DFT results

Crystal & Symmetry & Functional & Calculated least direct gap [eV] & Calculated band gap with spin-orbit coupling [eV] & Calculated least direct gap with spin-orbit coupling [eV] \\
\hline
monoclinic Rb2Sc2SnS6 (rubidium scandium tin sulfide) & C2/m & HSE06 hybrid DFT & 2.65 & 2.17 & 2.65 \\